First-principles data

Compound, Symmetry, Theory, Theoretical band gap [eV]
ordered TiS0.5Se0.5Te, P3m1, LDA (VWN), 0.00
Sr2Hf3O8, C2/m, LDA, 4.20
ordered Hg0.25Zn0.75Se0.25Te0.75, Pmm2, LDA, 0.39
MgTlSbCl6, P312, r2SCAN, 3.44